First-principles data

## Sc2Ga2AlN5 in R3m
SCAN results
calculated smallest direct gap: 1.773 eV

## barium mercury copper oxide (Ba2HgCuO4) in P4/mmm, No. 123, under biaxial strain of +1.6% in the (100) plane
PET-OMat-S (machine-learned potential) results
energy relative to the unstrained cell: 3.560 meV/atom
mean in-plane stress, positive in tension: 1.871 GPa